First-principles data

Crystal & Symmetry & System & Theory & Remark & Result \\
\hline
Si2N2O & Cmc21 & +3% biaxial strain in the (001) plane, other dimensions held & MACE-MPA-0 (machine-learned potential) & without LO-TO splitting & highest Γ-point phonon frequency 956 cm-1 \\
BaCaZr$_2$O$_6$ (barium calcium zirconium oxide) & P4/mmm, tetragonal & constrained to the SrCaZr$_2$O$_6$ lattice & PBE & - & average nearest-neighbor distance 2.248 angstrom; mean bond length between the Ba site and its 12 nearest neighbours 2.958 angstrom \\
WNbS$_{2}$Se$_{2}$ & P-6m2, no. 187 & (0001) in-plane biaxial strain of +2% & r²SCAN & - & electronic DOS in a window of about ±0.2 eV centered on the Fermi energy 0.429 states/eV per atom \\
ZnCdSSe & P3m1, no. 156 & (0001) in-plane biaxial strain of -0.75% & LDA & - & out-of-plane strain ε$_{⊥}$ for the (0001) orientation 0.540 % \\
SrBaF$_{4}$ & P4/mmm, no. 123 & (100) in-plane biaxial strain of +1% & PBE & - & minimum optical phonon frequency ω$_{min}$ at the Γ point (imaginary modes negative) 97.40 cm-1; orientationally averaged electronic relative permittivity ε$_{r}$,∞ 2.273; isotropically averaged refractive index n(λ → ∞) 1.508 \\
NiIr$_{2}$PtSi$_{4}$ & Pm, no. 6 & - & PET-OMat-S (machine-learned potential) & - & compression modulus 192 GPa \\
Ni$_{4}$Pt$_{2}$FeMn & Pmmm, no. 47 & - & PET-OMat-S (machine-learned potential) & - & enthalpy of formation -0.21 eV per atom \\
Al2PAs & P3m1 & - & PBEsol & - & second-order elastic constant C$_{33}$ 158.8 GPa; second-order elastic constant C$_{44}$ 33.17 GPa; Poisson's ratio ν$_{H}$ in the Hill approximation 0.280; hardness (Vickers, empirical estimate) 6.177 GPa; longitudinal wave speed c$_{L}$ in a polycrystal 6.605 km s⁻¹; polycrystalline transverse sound velocity 3.653 km s⁻¹ \\